Within DFT (PBEsol), fluorite-type CoSi2 is found to have a lowest optical phonon at the zone centre (negative if imaginary) of 340.2 cm⁻¹.